| Formula | Space group | System | Functional | Remark | Result |
|---|---|---|---|---|---|
| the reaction Ru(acac)3* + H* → Ru(acac)2* + Hacac* on Ru(10-15) | - | Hacac: acetylacetone (enol), acac: acetylacetonate | harmonic transition-state theory on RPBE//rev-vdW-DF2 | a lower path, on which other bonds change too, may exist; the barrier may be far too high, as the path may not begin at the reactant's lowest pose; only an estimate, as no saddle converged | log10 of the forward rate constant in s⁻¹ at 200 °C, per site at unit coverages -8.9; log10 of the forward rate constant in s⁻¹ at 300 °C, per site at unit coverages -5.1; log10 of the forward rate constant in s⁻¹ at 400 °C, per site at unit coverages -2.4; log10 k$_{b}$ (s⁻¹ per site, unit coverages) at 300 °C -14.0 |
| the aqueous oxidation of the Si-H bond of SiH2(SiH3)-H (a cluster model of silicon) by H2O2 | - | 3 further explicit waters, etchant at 1 mol/L, one-step oxidation | ωB97M-V/SMD//B3LYP-D4 | this method missed its lab check | electronic energy of the entrance-channel complex relative to the separated-reactant asymptote -16.2 kJ mol⁻¹; electronic energy of the transition state relative to the separated reactants (Si-O forms, H-O forms, Si-H breaks and O-O breaks) 101.3 kJ/mol; E$_{elec}$(PC) rel. to isolated reactants -445.4 kJ mol⁻¹ |
| free-standing (001) slab of polar orthorhombic (Pca21) ZrO$_{2}$ with 6 cation layers | - | polar axis ∥ c, 1 × (O → N at the P+ surface, O → F at the P− surface)/27 Å² | HSE06 on r²SCAN+rVV10 geometries | not checked against measurements; the k-mesh can miss a band edge | electron affinity from the bulk CBM at the positive polar surface 3.44 eV; χ (bulk CBM, P⁻ surface) 2.81 eV |
| rearranged a-Si$_{3}$N$_{4}$ slab with NH$_{2}$ and NH species | - | recoil ejection of NH2 from the surface, outward momentum normal to the surface imparted to the entire NH$_{2}$ moiety, attached via 1 N–Si bond with its N lying 0.75 Å beneath the topmost atom, 1.16 nm² simulation cell, 0 K | RPBE on r²SCAN geometries | not checked against measurements; a learned potential made the glass | neutral NH$_{2}$ removal energy at frozen geometry 4.64 eV |
| IrSi | Pnma | 0.2 at.% Si-rich | r²SCAN + dilute-defect thermodynamics | this method missed its lab check on diffusion in compounds; the perfect crystal would probably distort at 0 K; a lower path may exist; the crystal distorts easily, so it may depend on the cell; may not be converged with the cell's size | effective Arrhenius activation energy at 300 °C for vacancy-mechanism diffusion along [010] via V_Ir, vacancy formation included 3.07 eV; apparent b-axis diffusion activation energy at 300 °C, Si antisite–vacancy complex mechanism, formation plus migration 2.53 eV; effective activation energy for divacancy-mediated diffusion along the b axis at 300 °C (formation + migration) 4.71 eV |
| wurtzite-structure AlN containing 25 at.% beryllium and 25 at.% germanium relative to total cations | - | zero pressure, one Al$_{24}$Be$_{12}$Ge$_{12}$N$_{48}$ SQS | r²SCAN | the same calculation in r2SCAN+rVV10 missed its lab check | electromechanical coupling coefficient k_t² 2.1 % |
| Al(CH$_{3}$CH(CH$_{2}$)CH$_{3}$)2Cl(ads) on Al$_{3}$Ti(110) (Al termination) | - | - | optB88-vdW//rev-vdW-DF2 | the same calculation in rev-vdW-DF2 missed its lab check; some starts fell apart, so it may be short-lived | surface binding energy of the adsorbate, E$_{b}$ (negative if bound) -1.49 eV; formation energy (reference phases: Al(s), CH$_{4}$(g), HCl(g), H$_{2}$(g)) 2.28 eV |
| amorphous oxide with a metal composition of In:Ga:Zn = 3:1:1 | - | O atom (bonded to 4 In at 2.12 to 2.31 Å), defect-free, melt-quenched sample 3 | LAK on r²SCAN geometries | such values missed their lab check; a learned potential made the glass | nuclear quadrupole coupling constant C_Q of ¹⁷O 5.25 MHz |
| isolated neutral He–Sc atom pair | - | lowest state found, E$_{int}$/V$_{nn}$, with V$_{nn}$ the nuclear repulsion energy | scalar-relativistic r²SCAN | not checked against measurements | ratio of the interatomic potential to the unscreened nuclear Coulomb repulsion at 0.6 Å 0.0782; ratio of the interatomic potential to the unscreened nuclear Coulomb repulsion at 0.7 Å 0.0591; ratio of the interatomic potential to the unscreened nuclear Coulomb repulsion at 0.8 Å 0.0455; ratio of the interatomic potential to the unscreened nuclear Coulomb repulsion at 0.9 Å 0.0348; ratio of the interatomic potential to the unscreened nuclear Coulomb repulsion at 1 Å 0.0262; ratio of the interatomic potential to the unscreened nuclear Coulomb repulsion at 1.1 Å 0.0193 |
| wurtzite ZnO:Sn with 4.17% cation-site substitution and 4.17% of cation sites vacant for charge compensation | - | single-domain, fully relaxed Zn$_{44}$Sn$_{2}$O$_{48}$ supercell, one special quasi-random structure | DFT-LDA | not checked against measurements; the gap is narrow, which makes responses unsure | elastic modulus C11 192 GPa; elastic modulus C12 120 GPa; elastic modulus C13 101 GPa; elastic modulus C33 178 GPa; elastic modulus C44 37 GPa |
| MoSi$_{2}$ | I4/mmm | Zn diffusing by the vacancy mechanism, occupying the Si lattice site, associated with a missing Si atom | optB86b-vdW on r²SCAN geometries | not checked against measurements; activation energies built on it missed their lab check | activation energy for migration within the (001) plane 0.43 eV; upper-bound activation energy for migration in three dimensions 1.19 eV; highest saddle-point energy for solute jumps, relative to the most stable solute–vacancy pair 0.34 eV |
| reaction Mo(PhEt)2* → Mo(PhEt)* + PhEt* on Mo(110) | - | PhEt: ethylbenzene | rev-vdW-DF2 | this method puts whole depositions too far uphill | surface reaction energy ΔE, each adsorbate in its own cell -3.34 eV |
| Ca surface vacancy on CrB-structured CaSi(010) with Ca termination | - | unreconstructed surface, lowest-energy termination | GGA-PBEsol | not checked against measurements | effective formation energy E$_{f}$,eff at T = 300 °C, referenced to the stoichiometric bulk 0.97 eV |
| the gas-phase dissociative electron attachment e⁻ + OsO2 → OsO⁻ + O | - | - | PBE0-D3(BJ)//ωB97X-D3(BJ) | not checked against measurements | thermodynamic threshold energy at 0 K 4.33 eV |
| InGaZnO$_{4}$ in the amorphous phase | - | O atom (bonded to 1 In, 1 Ga and 2 Zn; to 1 In, 1 Ga and 1 Zn without the defect; 2.62 Å from the defect) at interstitial H (charge -1; as H on metal; nearest metals Ga at 1.5 Å, Zn at 2.3 Å, Ga at 2.5 Å, Ga at 2.9 Å and Zn at 3.0 Å) | HSE06 on r²SCAN geometries | such values missed their lab check; a learned potential made the glass; the structure isn't a minimum in HSE06; usually not the lowest form at this charge | nuclear quadrupole coupling constant C_Q of ¹⁷O 2.00 MHz |
| regular O atom near the interface of amorphous Al2O3 on β-Ga2O3(-201) | - | 2.6 Å into the amorphous Al2O3 from interface 2, total charge +1, reaction: O-H → H on another O, sought towards the channel's middle | r²SCAN | one path at one site in one model; the products have a lower arrangement; not checked against measurements | activation energy of the reverse reaction 0.71 eV; ΔE$_{rxn}$ -0.49 eV |